Computed values

At the r2SCAN level, Sr₄Li₃AgTe₄F₄ (I-42m, no. 121) ([110] axis strained uniaxially by -1%) (remark: doubtful) shows a hole mass (harmonic mean over directions) of 0.601 m_e. According to PBEsol, AgGaO₂ (P3m1, no. 156) has a hole mass (harmonic mean over directions) of 2.704 m_e. At the PBEsol level, Mg3WN4 (C2/m) (+0.5% biaxial strain in the (001) plane) shows a hole mass (harmonic mean over directions) of 0.734 m_e, an energy relative to the unstrained cell of 0.233 meV/atom and a mean in-plane stress, positive in tension of 0.715 GPa. At the r2SCAN+rVV10 level, C₁₂H₁₆CdN₂S₈ (C2/m, no. 12) (-1.6% isotropic strain within the (010) plane) (remark: doubtful) shows a hole mass (harmonic mean over directions) of 2.857 m_e. According to LDA, Al₃PAs₂ (I-4m2, no. 119) has a hole mass (harmonic mean over directions) of 0.273 m_e, a shear modulus (Hill average) of 44.94 GPa, a Young's modulus (Hill average) of 113.3 GPa, an elastic constant C11 of 148.1 GPa and an elastic constant C12 of 30.99 GPa. At the WC level, HgZn3Se4 (I-42m) shows a hole mass (harmonic mean over directions) of 0.135 m_e. According to PBEsol, PbCdSe2 (P63mc) (-3% uniaxial strain along [11-20]) has a hole mass (harmonic mean over directions) of 0.259 m_e, an energy relative to the unstrained cell of 2.732 meV/atom and a uniaxial stress, positive in tension of -0.944 GPa. At the GLLB-SC level, Ba2MgAs2 (Ibam) shows a hole mass (harmonic mean over directions) of 0.463 m_e.